{"formula": "Al₂CuNiPt₂", "sg": "R3m", "case": "point defect V_{Cu}⁰, pure-element reservoirs, 24-atom supercell", "xc": "DFT (PBEsol)", "E_f [eV]": 0.94}